Q: What does TASK give for an O vacancy near the interface between amorphous Al₂O₃ and monolayer MoS₂, Al₂O₃ on top (d = 1.5 Å from interface 1 into a-Al₂O₃, local coordination 3 × Al) (remark: one site in one model; one charge is only metastable; includes a wider rearrangement of the stack; not converged with the cell's size; a charge may be bound only by the small cell; a lower structure may be missing; the same calculation in HSE06 missed its lab check)?
A: The CTL (+2/+1) referenced to the VBM of single-layer MoS₂ is 4.24 eV.